First-principles data

Task: estimate the r2SCAN+rVV10 result for the reaction La-O + CH3OH → La-OCH3 + H-O of one molecule with one La-O bond in LaAlO₃ (amorphous) (one representative 2.68 Å La–O bond, attacked La bonded to 6 O, leaving O bonded to 1 Al and 3 La at 92°, 100° and 141° to the bond, molecule beside it, before reaction) (remark: a learned potential made the glass; other bonds change too).
Answer: internuclear distance r between the attacked lanthanum and the leaving oxygen 2.70 Å, d(La–O) between the attacked atom and the O from the molecule 2.59 Å, distance d(O–H) between the molecule's O and the H being transferred 1.01 Å and O(leaving)–H(transferred) distance 3.28 Å